CaCu7O12 in Im-3, neutral O vacancy, 40-atom supercell, referenced to the pure elements / r2SCAN+D3(BJ)-ATM / formation energy E_f 0.98 eV
Sc5TiAs6 in C2/m, neutral As vacancy (site 1 of 2), 36-atom cell, from the pure elements / LDA (remark: doubtful: it includes the strain energy of another functional's geometry) / formation energy E_f 3.42 eV